First-principles data

formula  space group  theory  result
TiTaCAs  P-6m2  DFT (r2SCAN)  imaginary part of the interband dielectric function at 0.5 eV 57; imaginary part of the interband dielectric function at 0.75 eV 44; imaginary part of the interband dielectric function at 1 eV 38; imaginary part of the interband dielectric function at 1.25 eV 34; imaginary part of the interband dielectric function at 1.5 eV 29; imaginary part of the interband dielectric function at 2 eV 21
monoclinic Au$_6$Ga$_2$Sb  C2/m, no. 12  DFT (r2SCAN)  imaginary part of the interband dielectric function at 0.5 eV 103; imaginary part of the interband dielectric function at 0.75 eV 85; imaginary part of the interband dielectric function at 1 eV 67; imaginary part of the interband dielectric function at 1.25 eV 54; imaginary part of the interband dielectric function at 1.5 eV 44; imaginary part of the interband dielectric function at 2 eV 21
CsLiTe2  I-42d  r²SCAN+rVV10  imaginary part of the interband dielectric function at 0.5 eV 0.42; imaginary part of the interband dielectric function at 0.75 eV 0.23; imaginary part of the interband dielectric function at 1 eV 0.50; imaginary part of the interband dielectric function at 1.25 eV 0.45; imaginary part of the interband dielectric function at 1.5 eV 0.37; imaginary part of the interband dielectric function at 2 eV 0.73
CaIn2Bi2  I4/mmm  r²SCAN+rVV10  imaginary part of the interband dielectric function at 3 eV 14; imaginary part of the interband dielectric function at 5 eV 4.5
cubic Co$_5$Sc  F-43m, no. 216  DFT (r2SCAN)  imaginary part of the interband dielectric function at 0.5 eV 41; imaginary part of the interband dielectric function at 0.75 eV 64; imaginary part of the interband dielectric function at 1 eV 66; imaginary part of the interband dielectric function at 1.25 eV 40; imaginary part of the interband dielectric function at 1.5 eV 40; imaginary part of the interband dielectric function at 2 eV 24
tetragonal CuO$_4$Rh$_2$  I4$_1$/amd, no. 141  DFT (r2SCAN)  imaginary part of the interband dielectric function at 3 eV 7.4; imaginary part of the interband dielectric function at 5 eV 2.8
tetragonal Rh$_2$Ti$_3$  P4/mmm, no. 123  DFT (r2SCAN)  imaginary part of the interband dielectric function at 3 eV 20; imaginary part of the interband dielectric function at 5 eV 12
BaSnSb  P-6m2  r²SCAN+rVV10  imaginary part of the interband dielectric function at 0.5 eV 12; imaginary part of the interband dielectric function at 0.75 eV 19; imaginary part of the interband dielectric function at 1 eV 20; imaginary part of the interband dielectric function at 1.25 eV 14; imaginary part of the interband dielectric function at 1.5 eV 13; imaginary part of the interband dielectric function at 2 eV 16
tetragonal ErSiTi  P4/nmm, no. 129  DFT (r2SCAN)  imaginary part of the interband dielectric function at 3 eV 13; imaginary part of the interband dielectric function at 5 eV 6.4
cubic AlFeIrMn  F-43m, no. 216  DFT (r2SCAN)  imaginary part of the interband dielectric function at 0.5 eV 51; imaginary part of the interband dielectric function at 0.75 eV 41; imaginary part of the interband dielectric function at 1 eV 28; imaginary part of the interband dielectric function at 1.25 eV 21; imaginary part of the interband dielectric function at 1.5 eV 20; imaginary part of the interband dielectric function at 2 eV 23
tetragonal Co$_2$Sb$_2$Y  P4/nmm, no. 129  DFT (r2SCAN)  imaginary part of the interband dielectric function at 0.5 eV 34; imaginary part of the interband dielectric function at 0.75 eV 29; imaginary part of the interband dielectric function at 1 eV 22; imaginary part of the interband dielectric function at 1.25 eV 18; imaginary part of the interband dielectric function at 1.5 eV 17; imaginary part of the interband dielectric function at 2 eV 14
rhombohedral AgCZr$_2$  R-3m, no. 166  DFT (r2SCAN)  imaginary part of the interband dielectric function at 0.5 eV 47; imaginary part of the interband dielectric function at 0.75 eV 37; imaginary part of the interband dielectric function at 1 eV 34; imaginary part of the interband dielectric function at 1.25 eV 37; imaginary part of the interband dielectric function at 1.5 eV 19; imaginary part of the interband dielectric function at 2 eV 8.6